Formula & Symmetry & Method & Compression modulus [GPa] \\
\hline
Fe2Pt3Al & Pmmm & DFT (r2SCAN) & 209 \\
FeAl10Mo9O30 & P1 & r²SCAN+U & 136 \\
Ir2Be & P-3m1 & r²SCAN+rVV10 & 294 \\
Ca4Ga7AlO16 & Pmn21 & DFT (r2SCAN) & 192 \\